1. Pd1 Sb2 Sm1 in P4/nmm, #129: r2SCAN elastic tensor component C11 116 GPa, elastic tensor component C12 50.5 GPa, elastic tensor component C13 54.6 GPa, elastic tensor component C33 107 GPa, elastic tensor component C44 33.4 GPa, elastic tensor component C66 32.2 GPa
2. Cu4 Mg1 Mn1 in F-43m, #216: r2SCAN elastic tensor component C11 163 GPa, elastic tensor component C12 91.4 GPa, elastic tensor component C44 61.9 GPa
3. IO2 in P21/c: r2SCAN+rVV10 elastic tensor component C44 28.7 GPa, elastic tensor component C55 22.0 GPa, elastic tensor component C66 22.9 GPa, elastic tensor component C15 6.6 GPa, elastic tensor component C25 -2.2 GPa, elastic tensor component C35 -10.2 GPa
4. As1 Sc1 Te1 in P4/nmm, #129: r2SCAN elastic tensor component C11 144 GPa, elastic tensor component C12 60.2 GPa, elastic tensor component C13 46.7 GPa, elastic tensor component C33 75.2 GPa, elastic tensor component C44 33.2 GPa, elastic tensor component C66 64.7 GPa
5. scheelite-type sodium bismuth double tungstate in I-4, #82: r2SCAN elastic tensor component C16 17.4 GPa
6. Cr6 Ge6 Sr1 in Amm2, #38: r2SCAN elastic tensor component C11 240 GPa, elastic tensor component C12 30.0 GPa, elastic tensor component C13 44.0 GPa, elastic tensor component C22 142 GPa, elastic tensor component C23 33.9 GPa, elastic tensor component C33 145 GPa
7. C13H14CdCl2N2 in P2/c, #13: r2SCAN+rVV10 elastic tensor component C46 -1.5 GPa
8. MnOSe in Pnma: r2SCAN+rVV10 elastic tensor component C11 168 GPa, elastic tensor component C12 36.1 GPa, elastic tensor component C13 17.4 GPa, elastic tensor component C22 180 GPa, elastic tensor component C23 16.9 GPa, elastic tensor component C33 40.4 GPa
9. ScTi4Fe5 in P4/mmm: r2SCAN elastic tensor component C11 387 GPa, elastic tensor component C12 91.3 GPa, elastic tensor component C13 89.1 GPa, elastic tensor component C33 377 GPa, elastic tensor component C44 81.4 GPa, elastic tensor component C66 83.1 GPa
10. CrO3 (chromic anhydride) in Ama2, #40: r2SCAN+rVV10 elastic tensor component C44 2.9 GPa, elastic tensor component C55 8.1 GPa, elastic tensor component C66 13.1 GPa
11. C9H10HoN3O9 in P-1, #2: r2SCAN+rVV10 elastic tensor component C45 3.9 GPa, elastic tensor component C46 -0.6 GPa, elastic tensor component C56 -1.0 GPa
12. Bi3 La6 Se1 Te2 in C2/m, #12: r2SCAN+rVV10 elastic tensor component C11 137 GPa, elastic tensor component C12 17.1 GPa, elastic tensor component C13 21.1 GPa, elastic tensor component C22 99.4 GPa, elastic tensor component C23 59.8 GPa, elastic tensor component C33 94.0 GPa
13. C1 O3 Sc4 in Pm-3m, #221: r2SCAN elastic tensor component C11 400 GPa, elastic tensor component C12 83.1 GPa, elastic tensor component C44 129 GPa
14. O8 P2 Sr1 Zr1 in P-1, #2: r2SCAN elastic tensor component C44 39.5 GPa, elastic tensor component C55 48.8 GPa, elastic tensor component C66 69.2 GPa, elastic tensor component C14 -13.1 GPa, elastic tensor component C15 -1.4 GPa, elastic tensor component C16 16.5 GPa
15. Ni6Ge2Sb in P-62m: r2SCAN elastic tensor component C11 281 GPa, elastic tensor component C12 153 GPa, elastic tensor component C13 138 GPa, elastic tensor component C33 168 GPa, elastic tensor component C44 63.9 GPa
16. O8 S2 Sn1 Zn1 in R-3, #148: r2SCAN elastic tensor component C15 0.9 GPa
17. B3 H2 Na3 O7 in Pnma, #62: r2SCAN elastic tensor component C11 114 GPa, elastic tensor component C12 29.9 GPa, elastic tensor component C13 56.5 GPa, elastic tensor component C22 78.3 GPa, elastic tensor component C23 23.0 GPa, elastic tensor component C33 114 GPa
18. Ni5 Sc1 Si2 in Immm, #71: r2SCAN elastic tensor component C44 62.3 GPa, elastic tensor component C55 128 GPa, elastic tensor component C66 89.4 GPa
19. MgWO4 (magnesium wolframate) in Pbcn, #60: r2SCAN elastic tensor component C44 75.4 GPa, elastic tensor component C55 87.0 GPa, elastic tensor component C66 52.4 GPa
20. Ni(SCN)2 in C2/m: r2SCAN+rVV10 elastic tensor component C11 175 GPa, elastic tensor component C12 18.1 GPa, elastic tensor component C13 9.5 GPa, elastic tensor component C22 55.3 GPa, elastic tensor component C23 12.5 GPa, elastic tensor component C33 28.6 GPa
21. Ba2InAl7 in P-4m2: r2SCAN elastic tensor component C11 90.3 GPa, elastic tensor component C12 29.0 GPa, elastic tensor component C13 30.7 GPa, elastic tensor component C33 112 GPa, elastic tensor component C44 38.0 GPa, elastic tensor component C66 36.0 GPa
22. As4 Ba3 Pd4 in Pmmm, #47: r2SCAN elastic tensor component C44 34.6 GPa, elastic tensor component C55 31.7 GPa, elastic tensor component C66 34.1 GPa
23. Cu1 Pd8 Si2 in C2/m, #12: r2SCAN elastic tensor component C44 70.6 GPa, elastic tensor component C55 27.4 GPa, elastic tensor component C66 61.8 GPa, elastic tensor component C15 -16.4 GPa, elastic tensor component C25 6.1 GPa, elastic tensor component C35 -2.2 GPa
24. Ca4Au3In in Pmmm: r2SCAN elastic tensor component C44 15.2 GPa, elastic tensor component C55 26.9 GPa, elastic tensor component C66 26.1 GPa
25. CrRh2Zn in Fm-3m: r2SCAN elastic tensor component C11 268 GPa, elastic tensor component C12 166 GPa, elastic tensor component C44 129 GPa
26. ordered Ta1.5Nb0.5Mn in P4/mmm, #123: r2SCAN elastic tensor component C11 381 GPa, elastic tensor component C12 161 GPa, elastic tensor component C13 161 GPa, elastic tensor component C33 309 GPa, elastic tensor component C44 91.0 GPa, elastic tensor component C66 73.9 GPa
27. La3Ni2O7 (LNO327) in Cmcm, #63: r2SCAN+U elastic tensor component C11 233 GPa, elastic tensor component C12 119 GPa, elastic tensor component C13 125 GPa, elastic tensor component C22 222 GPa, elastic tensor component C23 105 GPa, elastic tensor component C33 250 GPa
28. Co3 Mn3 Nb2 O16 in P1, #1: r2SCAN+U elastic tensor component C44 59.3 GPa, elastic tensor component C55 61.2 GPa, elastic tensor component C66 86.8 GPa, elastic tensor component C14 5.6 GPa, elastic tensor component C15 2.4 GPa, elastic tensor component C16 -1.5 GPa
29. Ag1 Cr1 S4 Ti1 in P2, #3: r2SCAN elastic tensor component C46 3.0 GPa
30. Cu1 O8 P2 Sn1 in P2_1/m, #11: r2SCAN elastic tensor component C11 91.3 GPa, elastic tensor component C12 -3.8 GPa, elastic tensor component C13 20.6 GPa, elastic tensor component C22 165 GPa, elastic tensor component C23 -19.6 GPa, elastic tensor component C33 98.4 GPa
31. In14 Ir7 Zr9 in Fm-3m, #225: r2SCAN elastic tensor component C11 190 GPa, elastic tensor component C12 79.3 GPa, elastic tensor component C44 50.8 GPa
32. α-zirconium diantimonide: r2SCAN elastic tensor component C11 155 GPa, elastic tensor component C12 50.3 GPa, elastic tensor component C13 53.7 GPa, elastic tensor component C22 156 GPa, elastic tensor component C23 57.6 GPa, elastic tensor component C33 142 GPa